Compound  Space group  Case  Functional  Result
monoclinic Au5Sn7  C2/m, No. 12  -  r2SCAN+rVV10  atomic volume 23.8 Å3/atom
rhombohedral RbSnF3  R-3, No. 148  -  vdW-DF-cx  heat of formation -2.55 eV/atom
monoclinic Y3BiS6  P2_1/m, No. 11  substitutional vanadium impurity at the Y site  the study of a defect in HSE06 (with r2SCAN's lattice and size correction)  depth of the defect donor level from the conduction band edge (HSE06 hybrid functional) 2.09 eV; HSE06 acceptor ionisation energy of the defect, measured from the top of the valence band 1.46 eV
orthorhombic La2Pt3Sn5  Cmc2_1, No. 36  -  r²SCAN  heat of formation -0.87 eV/atom
rhombohedral SnAs3  R-3m, No. 166  -  r²SCAN  theoretical band gap 0.00 eV
monoclinic Sc3Pt4Al7  C2/m, No. 12  -  r²SCAN  theoretical density 7.71 g/cm³; E_compound − E_competing phases 56 meV atom⁻¹; E_coh 5.31 eV/atom; DOS at EF 0.44 per eV per atom
half-Heusler YAuSn  -  -  r²SCAN  incompressibility 89 GPa
Ag2ZnIn2S5  I-42d  -  r²SCAN  incompressibility 63 GPa
tetragonal TiVN(001)  P4/nmm, No. 129  -  the study of adsorption in HSE06 (starting from r2SCAN's structures)  E_ads(H) from HSE06 0.25 eV; energy of adsorption of OH from the Heyd–Scuseria–Ernzerhof (HSE06) functional -0.365 eV; difference in adsorption energy (H minus OH) at the HSE06 level 0.62 eV
cubic ordered Hg0.75Cd0.25Te  P-43m, No. 215  -  HSE06+D3  theoretical smallest direct band-gap energy Eg,dir 0.44 eV; theoretical band gap with SOC 0.14 eV; theoretical density 7.60 g/cm³; E_compound − E_competing phases 3 meV atom⁻¹
tetragonal Ba3Zr2O7  I4/mmm, No. 139  -  HSE  theoretical band gap 4.70 eV
orthorhombic AgScSe2  P2_12_12_1, No. 19  -  r2SCAN+rVV10  theoretical band gap 1.02 eV
monoclinic MnAsS3  C2/m, No. 12  -  r2SCAN+rVV10  max. atomic moment 4.34 Bohr magnetons; net magnetization 0.00 T; FM stabilisation energy against the most favourable competing order -43 meV per magnetic atom
monoclinic Sb3Se2  C2/m, No. 12  -  r2SCAN+D4  incompressibility 27 GPa
α-cesium fluorosulfite  -  -  r2SCAN+rVV10  CBM effective mass 4.59 m_e
Y5InTe4  Immm  -  r2SCAN+rVV10  theoretical density 6.09 g/cm³; E_compound − E_competing phases 30 meV atom⁻¹; E_coh 4.82 eV/atom; DOS at EF 0.49 per eV per atom